First-principles data

At the HSE06 level, La2FeMoO6 in P21/c shows a cell volume per atom of 12.7 A^3/atom.
At the r2SCAN+rVV10 level, AuSnO(BO3) in P-1 shows a ρ_calc of 7.38 g/cc, an energy relative to competing phases of 187 meV atom⁻¹, an E_coh of 5.16 eV/atom and a density of states at the Fermi level of 0.03 per eV per atom.
According to r2SCAN, MgSc2NbO5N in P1 has a ρ_calc of 4.34 g/cc and an E_coh of 6.54 eV/atom.
At the r2SCAN+rVV10 level, Nb2Te5 in P-3m1 shows a net spin moment of 0.00 μ_B/atom.
At the r2SCAN+U+rVV10 level, BiCuNi2O6 in Pnma shows a net spin moment of 0.00 μ_B/atom.
According to G₀W₀@r2SCAN, AcS2 in Pnma has a minimum direct gap from r²SCAN-based G₀W₀ of 2.69 eV and an E_g,dir − E_g (G0W0 on r2SCAN) of 0.64 eV.
According to r2SCAN+rVV10, NiIr2S4 in Fd-3m has a computed E_g of 0.00 eV.
According to r2SCAN+rVV10, Ni2Bi in Cmcm has a cell volume per atom of 17.7 A^3/atom.